{"compound": "trigonal Al₄PSb₃", "space_group": "P3m1, No. 156", "method": "r²SCAN", "theoretical density [g cm⁻³]": 3.865, "average distance from each atom to its closest neighbor [Å]": 2.556, "unit cell dimension a [Å]": 4.231, "lattice constant c [Å]": 13.97, "average distance from the Al site to its 4 nearest neighbors [Å]": 2.603}
{"compound": "cubic CaPb₃F₈", "space_group": "Pm3̄m, No. 221", "method": "HSE06", "theoretical density [g cm⁻³]": 6.800, "average distance from each atom to its closest neighbor [Å]": 2.463, "unit cell dimension a [Å]": 5.835, "average distance from Ca to its 8 nearest neighbors [Å]": 2.431, "average distance from Pb to its 8 nearest neighbors [Å]": 2.560}
{"compound": "Hf2CdC", "space_group": "R-3m", "method": "r²SCAN", "theoretical density [g cm⁻³]": 11.45, "average distance from each atom to its closest neighbor [Å]": 2.482, "unit cell dimension a [Å]": 3.281, "lattice constant c [Å]": 22.46, "average distance from the Cd site to its 12 nearest neighbors [Å]": 3.212}
{"compound": "monoclinic LaLu₃N₂Se₂F₂", "space_group": "Cm, No. 8", "method": "r²SCAN", "theoretical density [g cm⁻³]": 7.802, "average distance from each atom to its closest neighbor [Å]": 2.375, "unit cell dimension a [Å]": 13.26, "b lattice parameter [Å]": 3.805, "lattice constant c [Å]": 9.552, "conventional unit cell angle β [degrees]": 128.4}
{"compound": "orthorhombic TaNbPt", "space_group": "Fmmm, No. 69", "method": "r²SCAN", "theoretical density [g cm⁻³]": 14.71, "average distance from each atom to its closest neighbor [Å]": 2.685, "unit cell dimension a [Å]": 5.183, "b lattice parameter [Å]": 8.968, "lattice constant c [Å]": 9.110, "average distance from the Pt site to its 10 nearest neighbors [Å]": 2.716}
{"compound": "MgY3N", "space_group": "Pm-3m", "system": "-3% biaxial strain in the (001) plane", "method": "r²SCAN", "theoretical density [g cm⁻³]": 4.537, "average distance from each atom to its closest neighbor [Å]": 2.588, "shortest bond length from Mg to its first coordination sphere [Å]": 3.347, "maximum first-shell bond length around magnesium [Å]": 3.436, "out-of-plane strain normal to (001) [%]": 2.107}
{"compound": "tetragonal HfCo₃Al₂", "space_group": "P4/mmm, No. 123", "method": "r²SCAN", "theoretical density [g cm⁻³]": 8.977, "average distance from each atom to its closest neighbor [Å]": 2.506, "unit cell dimension a [Å]": 2.858, "lattice constant c [Å]": 9.265, "average distance from the Hf site to its 14 nearest neighbors [Å]": 2.817}
{"compound": "1T-hafnium diselenide", "experiment": "density = 7.46 g/cm³, a = 3.748, c = 6.159 Å (octahedral coordination)", "method": "r2SCAN+rVV10", "theoretical density [g cm⁻³]": 7.384, "average distance from each atom to its closest neighbor [Å]": 2.669, "unit cell dimension a [Å]": 3.751, "lattice constant c [Å]": 6.207, "average distance from the Hf site to its 6 nearest neighbors [Å]": 2.669}
{"compound": "hexagonal HfPtGa", "space_group": "P6₃/mmc, No. 194", "method": "r²SCAN", "theoretical density [g cm⁻³]": 14.60, "average distance from each atom to its closest neighbor [Å]": 2.692, "unit cell dimension a [Å]": 4.434, "lattice constant c [Å]": 5.925, "average distance from the Hf site to its 14 nearest neighbors [Å]": 2.958}
{"compound": "cubic Mn₄Ni₄BiSb₃", "space_group": "P4̄3m, No. 215", "method": "PBEsol", "theoretical density [g cm⁻³]": 8.503, "average distance from each atom to its closest neighbor [Å]": 2.520, "unit cell dimension a [Å]": 5.857, "average distance from the Ni site to its 8 nearest neighbors [Å]": 2.536}
{"compound": "V2TaNbC4", "space_group": "Pmm2", "method": "PBEsol", "theoretical density [g cm⁻³]": 8.850, "average distance from each atom to its closest neighbor [Å]": 2.107, "unit cell dimension a [Å]": 3.042, "b lattice parameter [Å]": 4.313, "lattice constant c [Å]": 6.061, "average distance from the V site to its 6 nearest neighbors [Å]": 2.120}
{"compound": "monoclinic Sc₂InAl₃N₆", "space_group": "Pm, No. 6", "method": "HSE06", "theoretical density [g cm⁻³]": 5.134, "average distance from each atom to its closest neighbor [Å]": 2.089, "unit cell dimension a [Å]": 5.263, "b lattice parameter [Å]": 3.040, "lattice constant c [Å]": 7.474, "conventional unit cell angle β [degrees]": 90.10}
{"compound": "tetragonal CaCu₂Ag₂", "space_group": "I4/mmm, No. 139", "method": "r²SCAN", "theoretical density [g cm⁻³]": 6.812, "average distance from each atom to its closest neighbor [Å]": 2.596, "unit cell dimension a [Å]": 4.094, "lattice constant c [Å]": 11.14, "average distance from the Cu site to its 9 nearest neighbors [Å]": 2.805}
{"compound": "monoclinic Li₂Ga₂SeTe₃", "space_group": "C2, No. 5", "method": "PBEsol", "theoretical density [g cm⁻³]": 4.626, "average distance from each atom to its closest neighbor [Å]": 2.524, "unit cell dimension a [Å]": 12.91, "b lattice parameter [Å]": 6.261, "lattice constant c [Å]": 6.132, "conventional unit cell angle β [degrees]": 117.0}
{"compound": "B2 TiCu", "experiment": "TiCu (amorphous): density = 6.25 g/cm³", "method": "r²SCAN", "theoretical density [g cm⁻³]": 6.488, "average distance from each atom to its closest neighbor [Å]": 2.646, "unit cell dimension a [Å]": 3.055, "average distance from the Cu site to its 8 nearest neighbors [Å]": 2.646}
{"compound": "cubic WNb", "space_group": "Fd3̄m, No. 227", "method": "r²SCAN", "theoretical density [g cm⁻³]": 13.73, "average distance from each atom to its closest neighbor [Å]": 2.791, "unit cell dimension a [Å]": 6.446, "average distance from the W site to its 8 nearest neighbors [Å]": 2.791}